Calculated properties

| Formula | Space group | Functional | Remark | E_f [eV atom⁻¹] | lab value |
|---|---|---|---|---|---|
| BeHgGe2P4 | I-4 | DFT (LDA) | doubtful: it includes the strain energy of another functional's geometry | -0.11 | - |
| C20H18 | C2 | PBEsol+D3(BJ) | doubtful: it includes the strain energy of another functional's geometry | 0.00 | - |
| FeZn2Al3Ga3 | P-62m | MS-B86bl | doubtful: it includes the strain energy of another functional's geometry | -0.05 | - |
| Ca2ScAg4Ge3 | P-4m2 | SCAN | doubtful: it includes the strain energy of another functional's geometry | -0.40 | - |
| Al3B5N5P3 | P3m1 | MACE-MPA-0 (machine-learned potential) | doubtful: it includes the strain energy of another functional's geometry | -0.27 | - |
| ScPt2Hg | P4/mmm | RPA@r²SCAN | - | -0.73 | - |
| NiMoH6 | R-3m | DFT-r2SCAN | - | 0.37 | - |
| Ga2SiO | I-42d | TPSS | doubtful: it includes the strain energy of another functional's geometry | -0.54 | - |
| SnC2N2S2 | P-1 | LAK | doubtful: it includes the strain energy of another functional's geometry | 0.00 | - |
| calcium metaborate | I4/m | DFT-HSE06 | - | -2.70 | CaB2O4 (Pbcn): formation enthalpy = -2022.1 kJ/mol (298 K) |
| BaPdBi2 | Cmcm | TM | doubtful: it includes the strain energy of another functional's geometry | -0.68 | - |
| Cr3FeCo4 | P21/m | PET-OMat-S (machine-learned potential) | - | 0.03 | - |
| W3VS8 | P-6m2 | DFT-HSE06 | doubtful: it includes the strain energy of another functional's geometry | -0.90 | - |
| Sn4Zn3PbSe2Te6 | Pm | DFT-PBEsol | - | -0.27 | - |
| Cs3Au2Cl3IBr | I-4m2 | DFT-r2SCAN | - | -1.30 | - |
| PtFe4Ni3 | C2 | DFT-HSE06 | doubtful: it includes the strain energy of another functional's geometry | -0.20 | - |
| Mo2CrTiN4 | P-3m1 | DFT-r2SCAN | - | -0.81 | - |
| BaCaRuAlO6 | F-43m | DFT-HSE06 | not the ground state | -2.33 | - |
| Cr8Co | I4/mmm | DFT-PBEsol | - | 0.07 | - |
| Zn4HfGeO8 | C2/m | DFT-PBEsol | - | -1.96 | - |
| LaPdAl | P-6m2 | optB88-vdW | - | -0.75 | - |
| K2Au2TiSe4 | C222 | DFT-HSE06 | - | -0.98 | - |
| CuAl | P-6m2 | DFT-r2SCAN | - | -0.03 | CuAl (η2, C2/m): formation enthalpy = -39.9 kJ/mol |
| Mg5BeNiSe8 | Immm | r²SCAN+rVV10 | - | -1.02 | - |
| ZrTaFe2Ir2Ga2 | P-4m2 | MACE-MPA-0 (machine-learned potential) | - | -0.45 | - |
| W2MoCo2Si4 | P3m1 | SCAN | doubtful: it includes the strain energy of another functional's geometry | 0.02 | - |
| MnAl6Sn2 | P-62m | DFT-PBEsol | - | -0.03 | - |
| TeOBr4 | I4/m | RPA@r²SCAN | - | -0.34 | - |
| SrZnYTaO6 | F-43m | SCAN+rVV10 | - | -2.97 | - |
| La2Cr2C3 | C2/m | PET-OMat-S (machine-learned potential) | - | -0.22 | - |
| TiMnCo4Si2 | P4/nmm | DFT-PBEsol | - | -0.60 | - |
| AgCuAl2S4 | I-42m | SOGGA | - | -0.71 | - |